When the intermediate in the aqueous cleavage of the Hf-O bond of Hf(OH)F2-OHf(OH)3 (a cluster model of HfO2) by HCl (3 further explicit waters, etchant at 1 mol/L, its parts already together, a path on which the metal first binds the new group; at this point: with the bond whole and a new group other than water on the metal) is calculated with ωB97M-V/SMD//B3LYP-D4, the Hf-O Wiberg bond order (bond to the leaving group) is 0.50, the intrinsic atomic orbital charge on the central Hf is 1.73 e, the intrinsic atomic orbital charge on the leaving O is -0.82 e and the Hf-Cl Wiberg bond order (new bond) is 0.64.

We ran ωB97M-V/SMD//B3LYP-D4 on the first transition state in the aqueous cleavage of the Hf-O bond of Hf(OH)3-OHf(OH)3 (a cluster model of HfO2) by HF2⁻ (4 further explicit waters, etchant at 1 mol/L, a path on which the metal first binds the new group; at this point: Hf-F forms) and found that its Hf-O Wiberg bond order (bond to the leaving group) is 0.49, its intrinsic atomic orbital charge on the central Hf is 1.74 e, its intrinsic atomic orbital charge on the leaving O is -0.81 e and its Hf-F Wiberg bond order (forming bond) is 0.10.